crystal & theory & remark & log10 k∞ (s⁻¹) at 200 °C & log10 k∞ (s⁻¹) at 300 °C & log10 k∞ (s⁻¹) at 400 °C \\
\hline
gas-phase reaction SiH3(NCO) → SiH2 + HNCO & transition-state theory on ωB97M(2)//PBE0-D3(BJ) & not checked against measurements & -23.9 & -17.3 & -12.6 \\
gas-phase reaction TiCl3(NEtMe) → TiHCl3 + MeN=CHMe & transition-state theory on ωB97M(2)//PBE0-D3(BJ) & not checked against measurements; the saddle lies below the separated products & -10.4 & -6.3 & -3.4 \\
gas-phase reaction TeH(iBu) → Te + isobutane & transition-state theory on PBE0-D3(BJ) & not checked against measurements; the products need a change of spin & -4.3 & -1.3 & 0.9 \\
gas-phase reaction AlCl2(NiPr2) → AlCl2(NHiPr) + propene & transition-state theory on ωB97M-V//PBE0-D3(BJ) & not checked against measurements & -18.9 & -13.2 & -9.2 \\
gas-phase reaction GeEt4 → GeHEt3 + C2H4 & transition-state theory on PBE0-D3(BJ) & not checked against measurements & -26.6 & -19.5 & -14.4 \\
the gas-phase reaction TeH(NCO) → Te + HNCO & transition-state theory on ωB97M(2)//PBE0-D3(BJ) & not checked against measurements; the products need a change of spin & -5.8 & -2.4 & -0.1 \\
gas-phase reaction AsH2(NH2) → AsH + NH3 & transition-state theory on PBE0-D3(BJ) & not checked against measurements; the products need a change of spin & -7.9 & -4.2 & -1.5 \\
gas-phase reaction Ga(NEtMe) → GaH + MeN=CHMe & transition-state theory on PBE0-D3(BJ) & not checked against measurements; the saddle lies below the separated products & -1.3 & 1.4 & 3.2 \\
gas-phase reaction BH2(OEt) → BH3 + MeCHO & transition-state theory on CCSD(T)//PBE0-D3(BJ) & not checked against measurements; the saddle lies below the separated products & -10.0 & -5.9 & -3.0 \\
the gas-phase reaction Ti(NMe2)3(OtBu) → Ti(NMe2)3(OH) + Me2C=CH2 & transition-state theory on r2SCAN-D4//ωB97M-V & not checked against measurements & -11.6 & -7.2 & -4.1 \\
gas-phase reaction BMe2(OMe) → BHMe2 + HCHO & transition-state theory on ωB97M(2)//PBE0-D3(BJ) & not checked against measurements & -14.7 & -9.8 & -6.3 \\
the gas-phase reaction Zr(NMe2)3(OEt) → Zr(NMe2)3(OH) + C2H4 & transition-state theory on PBE0-D3(BJ) & not checked against measurements & -17.3 & -11.9 & -8.1 \\